First-principles data

Calculations on ReRu2Si in Fm-3m with PBEsol yield a lowest optical-branch frequency at the BZ center (negative for an imaginary mode) of -47.86 1/cm. With PET-OMat-S (machine-learned potential), we obtain for AgAlTe2 (silver aluminum telluride) in P-3m1, no. 164 (+1.5% biaxial strain in the (0001) plane) a lowest optical-branch frequency at the BZ center (negative for an imaginary mode) of 48.57 1/cm. Calculations on alpha-Zr in P63/mmc with PET-MAD-S 1.6 (machine-learned potential) yield a lowest optical-branch frequency at the BZ center (negative for an imaginary mode) of 88.38 1/cm. With MACE-MPA-0 (machine-learned potential), we obtain for AlMnBi2O6 in R3, no. 146 a lowest optical-branch frequency at the BZ center (negative for an imaginary mode) of -235.7 1/cm. With PBEsol, we obtain for Y2O2Te (yttrium oxytelluride) in I4/mmm, no. 139 a lowest optical-branch frequency at the BZ center (negative for an imaginary mode) of 72.31 1/cm. Calculations on WS2 (tungsten disulfide) in P63/mmc, no. 194 (+2.4% biaxial strain in the (0001) plane) with LDA yield a lowest optical-branch frequency at the BZ center (negative for an imaginary mode) of 29.29 1/cm. With PBE, we obtain for Ga2In2SeTe3 in Fmm2, no. 42 (+2.4% biaxial strain in the (001) plane, other dimensions held) a lowest optical-branch frequency at the BZ center (negative for an imaginary mode) of -29.57 1/cm. With PBE, we obtain for AuB3O6 in C2, no. 5 a lowest optical-branch frequency at the BZ center (negative for an imaginary mode) of 127.3 1/cm. With PET-OMat-S (machine-learned potential), we obtain for InAg3O2 in R-3m (at 7.5 GPa) a lowest optical-branch frequency at the BZ center (negative for an imaginary mode) of 42.29 1/cm. Calculations on Ga3InAl2As6 in P31m, no. 157 (+1.6% biaxial strain in the (0001) plane) with MACE-MPA-0 (machine-learned potential) yield a lowest optical-branch frequency at the BZ center (negative for an imaginary mode) of 57.85 1/cm. Calculations on Al3PAsSb in P3m1 with PET-OMat-S (machine-learned potential) yield a lowest optical-branch frequency at the BZ center (negative for an imaginary mode) of 52.39 1/cm. With PBEsol, we obtain for GeSnO4 in Cmmm a lowest optical-branch frequency at the BZ center (negative for an imaginary mode) of 116.5 1/cm. Calculations on Ga2InP2As in P3m1, no. 156 with r2SCAN yield a lowest optical-branch frequency at the BZ center (negative for an imaginary mode) of 50.64 1/cm. With MACE-MPA-0 (machine-learned potential), we obtain for VTaP2 in Imm2, no. 44 a lowest optical-branch frequency at the BZ center (negative for an imaginary mode) of 160.2 1/cm. With EAM (force field), we obtain for Ni2PtCo in P2/m, no. 10 a lowest optical-branch frequency at the BZ center (negative for an imaginary mode) of 98.55 1/cm. Calculations on HfPbO2S in P4/mmm, no. 123 (at 12 GPa) with PBE yield a lowest optical-branch frequency at the BZ center (negative for an imaginary mode) of -182.7 1/cm. Calculations on fluorite-type titanium hydride (-1.5% biaxial strain in the (110) plane) with PET-OMat-S (machine-learned potential) yield a lowest optical-branch frequency at the BZ center (negative for an imaginary mode) of 1067 1/cm. Calculations on anatase (titanium dioxide) (+2% biaxial strain in the (001) plane) with PBEsol yield a lowest optical-branch frequency at the BZ center (negative for an imaginary mode) of 99.70 1/cm. With PBEsol, we obtain for strontianite (SrCO3) in Pnma a lowest optical-branch frequency at the BZ center (negative for an imaginary mode) of 97.84 1/cm, an orientationally averaged electronic relative permittivity ε_r,∞ of 2.822 and a direction-averaged n(0) of 1.680. In experiments on SrCO3 (Pnma), the refractive index is 1.61 (at 589 nm). Calculations on a sheet of MoS2 (molybdenum disulfide) with optB86b-vdW yield a lowest optical-branch frequency at the BZ center (negative for an imaginary mode) of 279.4 1/cm. Calculations on Si (silicon) in C2/m, no. 12 (+1.6% biaxial strain in the (001) plane) with modified Tersoff (force field) yield a lowest optical-branch frequency at the BZ center (negative for an imaginary mode) of 82.16 1/cm. With PBE+D3(BJ), we obtain for tetragonal bismuth oxychloride in P4/nmm, no. 129 (-1% uniaxial strain along [001]) a lowest optical-branch frequency at the BZ center (negative for an imaginary mode) of 70.22 1/cm, an orientationally averaged electronic relative permittivity ε_r,∞ of 6.210, a direction-averaged n(0) of 2.492 and a signed birefringence (n_ε − n_ω) of -0.259. Measurements on unstrained BiOCl (P4/nmm) find a refractive index of 2.15 (at 589 nm, 298 K). Measurements on unstrained BiOCl (bismoclite, P4/nmm) find a size of the birefringence of 0.03 (at 589 nm). Calculations on chalcopyrite magnesium silicon nitride in I-42d, no. 122 (+2.25% biaxial strain in the (001) plane) with PBE yield a lowest optical-branch frequency at the BZ center (negative for an imaginary mode) of 264.7 1/cm and an orientationally averaged electronic relative permittivity ε_r,∞ of 4.501. With LDA, we obtain for rock-salt gallium nitride (-4.5% biaxial strain in the (001) plane) a lowest optical-branch frequency at the BZ center (negative for an imaginary mode) of -248.7 1/cm. Calculations on ZnCdMg2O4 in P4/mmm, no. 123 (-1.5% biaxial strain in the (001) plane) with SevenNet-l3i5 (machine-learned potential) yield a lowest optical-branch frequency at the BZ center (negative for an imaginary mode) of 82.77 1/cm. With MACE-MPA-0 (machine-learned potential), we obtain for CuAlC2O6 in R-3 (+0.75% biaxial strain in the (0001) plane) a lowest optical-branch frequency at the BZ center (negative for an imaginary mode) of 82.46 1/cm. With PBEsol, we obtain for AlGaYN3 in P3m1, no. 156 a lowest optical-branch frequency at the BZ center (negative for an imaginary mode) of 96.06 1/cm and an orientationally averaged electronic relative permittivity ε_r,∞ of 8.421. With PET-OMat-S (machine-learned potential), we obtain for Zn2AuCo in P4/mmm, no. 123 a lowest optical-branch frequency at the BZ center (negative for an imaginary mode) of 97.40 1/cm. Calculations on Ge3Si5 in P3m1 (-1.5% biaxial strain in the (0001) plane) with PBEsol yield a lowest optical-branch frequency at the BZ center (negative for an imaginary mode) of 60.89 1/cm. With PBE, we obtain for wurtzite gallium antimonide a lowest optical-branch frequency at the BZ center (negative for an imaginary mode) of 38.08 1/cm. With PBE+D3, we obtain for Ga2PAs in P3m1, no. 156 a lowest optical-branch frequency at the BZ center (negative for an imaginary mode) of 61.89 1/cm. With PET-MAD-S 1.6 (machine-learned potential), we obtain for B2NP in R3m, no. 160 a lowest optical-branch frequency at the BZ center (negative for an imaginary mode) of 307.3 1/cm.